Calculated properties

Formula, Space group, Case, Theory, Result, experiment
dolomite-type MgCdC2O6, "R-3, #148", "biaxial ε_∥ = -1.5%, (0001) plane", DFT-PBE, a-axis lattice constant 4.773 angstrom; lattice parameter c 16.12 angstrom; mass density 4.021 g/cm3; mean nearest-neighbour distance 1.480 angstrom; distance from carbon to the closest atom in its first coordination shell 1.296 angstrom; maximum distance from C to its first-shell neighbors 1.296 angstrom, "unstrained MgCdC2O6 (dolomite type, R-3): a = 4.777, c = 15.641 Å"
Ga4Al3As6Sb, I-4m2, -, DFT-PBEsol, a-axis lattice constant 4.059 angstrom; lattice parameter c 40.19 angstrom; mass density 4.669 g/cm3; mean nearest-neighbour distance 2.476 angstrom, -
rhombohedral ScInO3, "R32, #155", -, DFT-PBEsol, a-axis lattice constant 5.408 angstrom; lattice parameter c 14.47 angstrom; mass density 5.649 g/cm3; mean nearest-neighbour distance 2.096 angstrom, -
orthorhombic Co2NiSi6, "Immm, #71", -, DFT-PBE, a-axis lattice constant 3.795 angstrom; lattice parameter b 5.384 angstrom; lattice parameter c 11.39 angstrom; mass density 4.923 g/cm3; mean nearest-neighbour distance 2.318 angstrom, -
10H-ZnS, "P63mc, #186", -, DFT-PBEsol, a-axis lattice constant 3.785 angstrom; lattice parameter c 30.94 angstrom; mass density 4.215 g/cm3; mean nearest-neighbour distance 2.318 angstrom; distance from sulfur to the closest atom in its first coordination shell 2.318 angstrom; maximum distance from S to its first-shell neighbors 2.323 angstrom, "a = 3.824, c = 31.2 Å (wurtzite 10H); ZnS (α (hexagonal), P63mc): density 4.09 g/cm³ (theoretical density)"
orthorhombic PbSi3C2Ge2, "Amm2, #38", at 10 GPa, DFT-PBEsol, a-axis lattice constant 3.727 angstrom; lattice parameter b 6.288 angstrom; lattice parameter c 10.62 angstrom; mass density 6.149 g/cm3; mean nearest-neighbour distance 2.037 angstrom; mean distance d_avg of the 2 nearest atoms from the Pb site 2.224 angstrom, -
hexagonal TbInAs, "P-6m2, #187", -, DFT-PBEsol, a-axis lattice constant 4.674 angstrom; lattice parameter c 3.791 angstrom; mass density 8.071 g/cm3; mean nearest-neighbour distance 2.899 angstrom, -
orthorhombic RuIr2NbO8, "Cmm2, #35", uniaxial [001] strain of -0.8%, DFT-PBE, a-axis lattice constant 6.524 angstrom; lattice parameter b 6.648 angstrom; lattice parameter c 6.176 angstrom; mass density 8.758 g/cm3; mean nearest-neighbour distance 1.990 angstrom; distance from ruthenium to the closest atom in its first coordination shell 1.974 angstrom, -
monoclinic Co3Ni3Sn4TeS3, "Cm, #8", uniaxial [010] strain of -1.6%, DFT-PBEsol, a-axis lattice constant 9.540 angstrom; lattice parameter b 5.278 angstrom; lattice parameter c 9.356 angstrom; mass density 7.853 g/cm3; mean nearest-neighbour distance 2.312 angstrom; distance from tin to the closest atom in its first coordination shell 2.631 angstrom, -
orthorhombic ordered Sc0.5In0.5N, "Pmn21, #31", -, DFT (r2SCAN), a-axis lattice constant 3.502 angstrom; lattice parameter b 6.940 angstrom; lattice parameter c 4.933 angstrom; mass density 5.202 g/cm3; mean nearest-neighbour distance 2.113 angstrom; distance from nitrogen to the closest atom in its first coordination shell 2.094 angstrom, -
rhombohedral MnP2FeO6, "R3, #146", "biaxial ε_∥ = -0.5%, (0001) plane", DFT-PBE, a-axis lattice constant 5.595 angstrom; lattice parameter c 17.18 angstrom; mass density 2.873 g/cm3; mean nearest-neighbour distance 1.658 angstrom; distance from manganese to the closest atom in its first coordination shell 2.026 angstrom; maximum distance from Mn to its first-shell neighbors 2.026 angstrom, -
orthorhombic TiVP2, "Imm2, #44", "biaxial ε_∥ = +2.4%, (010) plane", DFT-PBE, a-axis lattice constant 3.275 angstrom; lattice parameter b 3.190 angstrom; lattice parameter c 11.37 angstrom; mass density 4.493 g/cm3; mean nearest-neighbour distance 2.451 angstrom; distance from phosphorus to the closest atom in its first coordination shell 2.414 angstrom, -